rev-vdW-DF2 gives the (100) surface of Rh3Ga [Pmmn] (8.7 Å film) a density of states within about 0.2 eV of the Fermi level of 1.156 states/eV per atom.
r2SCAN meta-GGA gives an In4SbSe3(100) slab [I4/mmm, no. 139] (14.7 Å film) a surface energy of 0.30 J/m².
DFT-LDA predicts that Cr4Ru8Be3Sn [Pm-3m, no. 221] has a magnetic moment of 0.12 μB per atom.
DFT (PBEsol) gives the V(Rh)^{×} defect in ZrMnRh2 [P4/mmm, no. 123] (32-atom cell) (remark: not the ground state; doubtful: the result may have an error that comes from the set-up or the analysis) a largest spin moment on one atom of 3.803 μB.
PBEsol+D3(BJ) predicts that a (11-20) film of HgZnS2 (about 8 Å thick (on the ordered crystal's own axes)) has an electron affinity of 4.46 eV.
HSE06 hybrid DFT gives a thin (11-20)-oriented layer of SrRh2Zn (about 11 Å thick (on the ordered crystal's own axes)) a work function of 3.67 eV.
DFT (PBEsol) gives a CoPt2(100) slab [I4/mmm, no. 139] (4.0 Å film) a magnetic moment of 1.00 μB per atom.
DSH predicts that the F(S) defect in ullmannite-type IrSbS (1 in 8) (remark: doubtful) has a theoretical widest gap near the Fermi level of 0.721 eV, a net spin moment of the cell of 0.250 μB and a largest spin moment on one atom of 0.070 μB.
DFT (PBEsol) gives a Ca2Pt2Pd2P3(100) slab [I-4m2, no. 119] (6.1 Å film) (remark: doubtful) a density of states within about 0.2 eV of the Fermi level of 0.469 states/eV per atom.
r2SCAN meta-GGA predicts that Ba2As [I4/mmm, no. 139] has a formation energy of -1.06 eV per atom.
rSCAN gives the (100) surface of Ba2MgB2S6 [C2/m] (9.9 Å film) an ionization energy of 4.48 eV.
SCAN+rVV10 gives the (010) surface of RuBiSb [P21/c] (13.6 Å film) (remark: doubtful: it includes the strain energy of another functional's geometry) a surface energy of 1.27 J/m².
r2SCAN meta-GGA predicts that the Ag(Cd) defect in α-UCdO4 (1 in 4) has a substitution energy of 2.94 eV.
EAM (force field) gives AgCu [P4/mmm, no. 123] a bulk modulus of 115 GPa.
r²SCAN+SOC gives YRh2As2 [P4/nmm, no. 129] a density of states within about 0.2 eV of the Fermi level of 0.564 states/eV per atom.
r2SCAN meta-GGA gives the V(Ge)^{×} defect (site 3 of 5) in SnGe5Si8 [R3m, no. 160] (42-atom cell) (remark: doubtful: a label or description may not fit the structure that was computed) a density of states within about 0.4 eV of the Fermi level of 0.144 states/eV per atom.
DFT (PBEsol) gives Br substituting for S (site 2 of 3) in Cu3AsS4 [Pmn21] (1 in 16) a substitution energy of 0.13 eV.
DFT (PBEsol) predicts that the Ga(Hg) defect in Mg2CdHgTe4 [P3m1, no. 156] (1 in 4) (remark: doubtful: the moment doesn't fit the electron count, so bands are partly filled on this k-mesh) has a net spin moment of the cell of 0.601 μB and a largest spin moment on one atom of 0.112 μB.
DFT (PBEsol) predicts that a thin (11-20)-oriented layer of BaPdAgZn (about 9 Å thick) has a lattice constant a of 6.078 Å, a lattice constant b of 7.756 Å, a mean distance to the nearest neighbour of 2.726 Å and a height between the outermost atoms of 7.091 Å.
DFT (PBEsol) gives a Ru2Co2CuAl5(101) slab [P4/mmm, no. 123] (11.6 Å film) a magnetic moment of 0.12 μB per atom.
r2SCAN meta-GGA gives the As(N) defect (next to 1 Mo and 5 Ta) in Ta3MoN4 [P2/m, no. 10] (1 in 16) a substitution energy of 4.54 eV.
r2SCAN meta-GGA gives the (100) surface of Ti4NbGa3 [I4/mmm] (6.5 Å film) a mean distance to the nearest neighbour of 2.671 Å, a distance between the film's outermost nuclei of 4.992 Å and a shortest distance between two atoms of 2.610 Å.
vdW-DF2 predicts that Ru2Al3 [I4/mmm, no. 139] has a density of states within about 0.4 eV of the Fermi level of 0.320 states/eV per atom.
DFT (PBEsol) predicts that an AuCuIn4(101) slab [P4/mmm, no. 123] (3.7 Å film) has a density of states within about 0.2 eV of the Fermi level of 0.471 states/eV per atom.